formula & method & valence-band offset (film minus the substrate) [eV] & conduction-band offset (film minus the substrate) [eV] \\
\hline
R-3c GaF$_3$(10-14) on top of Ia-3 Sc$_2$O$_3$(110) & r²SCAN+rVV10 with HSE06 band edges & -2.79 & -0.710 \\
P6$_3$/mmc MoSe$_2$(0001) on top of P6$_3$mc ZnO(11-20), coincidence cell 3 & r²SCAN+rVV10 with HSE06 band edges & 1.34 & 0.217 \\
Fm-3m K$_2$SnCl$_6$(110) on top of P-4m2 InGaP$_2$(100) [zincblende (110)] & r²SCAN+rVV10 with HSE06 band edges & -3.47 & -1.56 \\
Cmcm CaPtO$_3$(110) on top of Fd-3m C(100) & r²SCAN+rVV10 with HSE06 band edges & -0.324 & -2.52 \\